compound & space group & system & functional & remark & isotropic part of the ⁸⁹Y hyperfine tensor [MHz] & anisotropic ⁸⁹Y hyperfine parameter b (A∥ = a + 2b) [MHz] \\
\hline
cubic Y2O3 & Ia-3 & N on O's site next to a vacancy of Y, charge 0, spin 1, on the Y site with 6 O at a mean 2.28 Å, about C1 symmetry, nucleus: Y with 6 O at 2.18 to 2.63 Å, 3.42 Å from the atom with the most spin, mean of 2 alike & r2SCAN on HSE06 geometries & the isotropic part lacks core polarization & -3.84 & -0.59 \\